Simulation summary

Compound & Symmetry & Case & Theory & Remark & Result \\
\hline
C₁₄H₂₂Cl₂Cu₂N₄O₂ & P1̄ & - & r²SCAN+D3(BJ) & doubtful: two programs disagree under rVV10 & lattice constant a 4.160 Å \\
Hg₄CdS₃Se₂ & R3m & - & PET-MAD-S 1.6 (machine-learned potential) & - & formation energy -0.21 eV per atom \\
TiWCo₅RuAl₄ & Pmmm & - & optPBE-vdW & - & density of states within about 0.4 eV of the Fermi level 0.574 states/eV per atom; spin polarisation near the Fermi level 15.99 %; largest spin moment on one atom 0.653 μB \\
InGaPSb & P222₁ & +1% biaxial strain in the (001) plane & r2SCAN & - & lattice constant a 6.075 Å; lattice constant b 6.096 Å; lattice constant c 5.926 Å; density 5.104 g/cm³; mean distance to the nearest neighbour 2.538 Å; shortest distance from Sb to its first shell of neighbours 2.648 Å \\
In₃BN₃P & Cm & - & PET-OMat-S (machine-learned potential) & - & volume 15.6 Å³ per atom \\
MgLa₂Co₂ & Cmmm & -2.4% uniaxial strain along [001] & PBEsol & - & volume 22.6 Å³ per atom \\
Mg₃HgS₃Se & Amm2 & - & r2SCAN & - & transverse speed of sound in a polycrystal 2.202 km/s; elastic Debye temperature 254.7 K \\
BaRh₂Bi₂ & I4/mmm & - & r²SCAN+rVV10 & - & density of states within about 0.2 eV of the Fermi level 0.950 states/eV per atom \\